DFT results

r²SCAN predicts that Na$_{3}$Tl(TeO$_{3}$)$_{2}$ in P$\bar{3}$, No. 147 has a 6s orbital population per Tl atom (occupied states) of 1.9, a barycentre of the filled part of the Tl 6s band referenced to the valence band edge E$_{v}$ of -3.35 eV, a 6p orbital population per Tl atom (occupied states) of 0.7, a barycentre of the filled part of the Tl 6p band referenced to the valence band edge E$_{v}$ of -2.62 eV, a 5s orbital population per Te atom (occupied states) of 1.2 and a barycentre of the filled part of the Te 5s band referenced to the valence band edge E$_{v}$ of -8.29 eV.